DFT results

According to DD-r²SCANH with spin-orbit coupling, Ba3TaAs3O in Pnma, No. 62 has a DD-r²SCANH E_g(min. direct) − E_g(fundamental) of 0.03 eV.
According to RPBE, the (0001) surface of Y5Ge3 in P63/mcm has a RPBE E_ads(N2, molecular) of -1.20 eV.
According to the study of adsorption in HSE06+D4 (starting from r²SCAN's structures), Sr5CaO6(131) surface in C2/m, No. 12 has a fluorine adsorption energy E_ads at the HSE06-D4 level of 0.713 eV.
At the RPA, on RPBE's structures level, TaPd6Cu5(001) surface in Pmmm, No. 47 (sites: 2) shows a CO adsorption energy E_ads calculated within the random-phase approximation (RPA) of -0.74 eV.
At the an optimally tuned hybrid (PBE-based, with a spin-orbit correction) level, BiCuW2O8 in P-1, No. 2 shows a theoretical energy difference ΔE_g between the smallest direct and fundamental band gaps using the optimally tuned (OT) hybrid of 0.00 eV.
At the r²SCAN level, ScGeO in P4/nmm shows a bulk modulus B of 108 GPa.
At the r²SCAN level, Gd2GeO5 in P21/c, No. 14 (remark: the magnetic order is undecided) shows a net magnetization of 0.0 μ_B/atom.
According to r²SCAN, Sc6Zr2N in P-3m1, No. 164 has a bulk modulus B of 76 GPa.
At the r²SCAN+rVV10 level, RbAu2Bi4 in P42/mnm, No. 136 shows a ΔE_f of -0.1 eV atom⁻¹.
According to r²SCAN, a H_i center in Ta3Ru5B2 in P4/mbm, No. 127 has a H–host binding energy for a single guest atom of -0.55 eV, a volume change on inserting one H atom of 2.4 Å3 and a change in total magnetization of the cell upon insertion of one H atom of 0.00 μ_B.
At the r²SCAN level, the (01-11) surface of Mo2Al in P-3m1 shows a ΔE_ads of undissociated N2 at the r²SCAN level of -0.95 eV.
According to OFR2, Ni3Pd4 in C2/m, No. 12 has a maximum magnetic moment on an individual atom of 0.91 μ_B, a J_s of 0.47 T, an absolute spin polarisation at the Fermi level of 78 % and an energy of the lowest non-ferromagnetic order relative to the ferromagnetic state of 47 meV per magnetic atom.
At the HSE level, Mg2SnGeN4 in Pc shows a theoretical direct band gap of 3.08 eV and a theoretical electronic band gap E_g with SOC included of 3.08 eV.
According to r²SCAN, a neutral V_Nb center in TaNbO4 in C2/m, No. 12 (Nb-rich) has a formation energy of 1.8 eV.
At the r²SCAN level, hexagonal Laves phase ZrAl2(10-10) surface (remark: on (10−10), next to Zr) shows a ΔE‡_diss(H2*, r²SCAN) of 0.35 eV and a transition-state (TS) energy for H2 splitting at the r2SCAN level of -0.03 eV.
According to r²SCAN, the (001) surface of TiVP in Pnma has an E_surf of 2.5 J/m².